DFT results

[DFT (PBEsol)] Ba2ScGaO4F2 (#139): calculated band gap = 3.13 eV
[DFT (PBE)] YScAlN3 (P3m1), (11-20) surface, 4.8 Å film: calculated band gap = 0.61 eV
[DFT (PBEsol)] cubic K2SnCl6: calculated band gap = 2.36 eV
[rev-vdW-DF2] Al3InAsSb3 (#160), (11-20) surface plane, 13.0 Å thick film: calculated band gap = 0.37 eV
[DFT (PBEsol)] LiCuO (I4/mmm), (110) surface, 12.0 Å film: calculated band gap = 1.59 eV
[DFT (PBE)] BaSr, (010) surface slab, slab thickness ca. 13 Å, Miller indices {110} in the underlying cubic lattice, Ca substitution at the outermost Ba positions: calculated band gap = 0.00 eV
[HSE06@PBE] InAl2P2As (#44), (100) surface plane, 4.0 Å thick film: calculated band gap = 2.73 eV
[rev-vdW-DF2] ZrSnS2Se2 (#10), two-dimensional crystal, thickness 1 layer: calculated band gap = 0.00 eV
[HSE06@PBE] CsKF2 (P4/mmm), (110) surface, 11.7 Å film: calculated band gap = 6.28 eV
[HSE06@PBE] PbSnO2, sheet: calculated band gap = 3.29 eV
[WC] zinc-blende SnC (F-43m), (110) surface, 8.9 Å film, hydrogen-capped: calculated band gap = 1.75 eV
[PBE0@PBE] GaAl2P3 (#44), (010) surface plane, 5.8 Å thick film: calculated band gap = 1.88 eV